compound  system  theory  remark  molecular adsorption energy (negative if bound) [eV]
bare TiN(100) surface  tricarbonyl(trimethylenemethane)ruthenium adsorbed on a full inhibitor layer of CF3COOH (bound by CF3COOH → C2O2F3* + ½ H2; 5.6 per nm²), cell footprint 1.78 nm²  r2SCAN+rVV10  not checked against measurements; its electronic state is in doubt  -0.30
amorphous SiO₂ with 4.1 OH/nm²  bis(tert-butylimido)bis(dimethylamido)molybdenum adsorbed on a full inhibitor layer of butylphosphonic acid (bound by BuPO3H2 + OH* → PC4H10O3* + H2O; 3.4 per nm²), cell footprint 1.45 nm²  ωB97M-V//r2SCAN+rVV10  not checked against measurements; one patch of a glass that a learned potential made; the slab has a lower form  -1.07